Calculated properties

[HSE06] N vacancy with added O near the interface of SiO2 on the polar faces of GaN, 1.3 Å into the GaN from interface 1, the Ga face, (0001), of GaN against SiO2 (remark: one site in one model; shallow levels aren't counted; a charge that is stable in HSE06 wasn't tried in r2SCAN): stable charge state at the VBM of GaN = 1 e, most stable defect charge when the Fermi energy is at the bottom of the GaN conduction band = -1 e
[r²SCAN] interstitial H near the Al₂O₃/GaN(0001) interface, 2.0 Å into the amorphous Al2O3 from interface 2, the N face, (000-1), of GaN against Al2O3, bonded to 1 O at charge +1, bonded to 2 Al at charge -1 (remark: one site in one model; shallow levels aren't counted; its depth differs with its charge): stable charge state at the VBM of GaN = 1 e, most stable defect charge when the Fermi energy is at the bottom of the GaN conduction band = -1 e